compound; symmetry; case; theory; remark; result; measured
BaCaP2; P-6m2; -; evGW@r2SCAN; -; calculated E_g 1.35 eV; -
cubic Laves phase Cr2Ta; -; Pt-for-Ta substitution (Pt_Ta), 1 out of 8; HSE06 hybrid DFT; -; electronic density of states near the Fermi level (within about 0.4 eV) 0.532 states/eV per atom; -
GaTl2LiF6; P-3m1, #164; (11-20) slab, slab thickness = 5.9 Å; DFT (PBEsol); -; E_vac − E_VBM 7.09 eV; -
Nb3B2; P4/mbm; (101) surface, 7.2 Å film; HSE06 hybrid DFT; -; vacuum work function 3.67 eV; Nb3B2 (P4/mbm): work function 3.3 eV (thermionic emission)
LaRh2Si2N; I4/mmm; -; WC; doubtful: it includes the strain energy of another functional's geometry; heat of formation -1.23 eV atom⁻¹; -
Sn4AgIr3Ba2; P-4m2, #115; neutral Ir self-interstitial (Ir_i), 30-site supercell, all Δμ = 0 relative to the elemental phases; r2SCAN meta-GGA; -; ΔE_f 1.27 eV; -
KAg2PSe4; I-42m; -; r2SCAN+D3(BJ); -; "calculated largest gap near E_F 0.697 eV; calculated E_gap (HOMO-LUMO) 0.697 eV"; -
InRh2U2; P4/mbm, #127; -; DFT (PBEsol); -; "electronic density of states near the Fermi level (within about 0.4 eV) 2.243 states/eV per atom; spin polarisation in the vicinity of the Fermi level 49.65 %; largest local spin magnetic moment μ_spin 1.218 Bohr magnetons"; -
AlCo4Ti5; P4/mmm, #123; (110) slab, slab thickness = 6.1 Å; r2SCAN meta-GGA; doubtful; surface energy per unit area 2.18 J/m2; -
Al3In2P3Sb2; R3m, #160; -; r2SCAN meta-GGA; -; heat of formation -0.35 eV atom⁻¹; -
kesterite-type CZGS; -; Rh-for-Cu substitution (Rh_Cu) (site 1 of 2), 1 out of 10; TASK; -; "M_tot per cell 2 Bohr magnetons; largest local spin magnetic moment μ_spin 1.323 Bohr magnetons"; -
Ir4La8Ba; C2/m, #12; (110) slab, slab thickness = 4.1 Å; DFT (PBEsol); -; "mean nearest-neighbour (NN) spacing 2.771 angstrom; film thickness (nucleus to nucleus) 3.458 angstrom; minimum atomic pair distance r_min 2.606 angstrom"; -
VMo2Se5Te; Cm, #8; 2D sheet, 2-layer-thick film; r2SCAN+D3(BJ); -; "mean nearest-neighbour (NN) spacing 2.525 angstrom; vertical height h between the lowest and highest atoms 10.10 angstrom; average interlayer distance d 6.559 angstrom"; -
Mg2Cu3Zn; P63/mmc; neutral Mg-on-Zn antisite, 36-atom cell, from the pure elements; r2SCAN meta-GGA; -; ΔE_f 0.61 eV; -
TiVGe; P4/nmm; (001) surface, 14.0 Å film; DFT-LDA; -; "electronic density of states near the Fermi level (within about 0.2 eV) 1.357 states/eV per atom; largest local spin magnetic moment μ_spin 0.000 Bohr magnetons"; -
In3AlMg2Te8; C2, #5; -; DFT (PBEsol); -; "directional harmonic mean hole mass ⟨1/m_h*⟩⁻¹ 0.328 m0; E_mix (ref. MgAl2Te4 and MgIn2Te4, both Ama2) 0.679 meV atom⁻¹"; -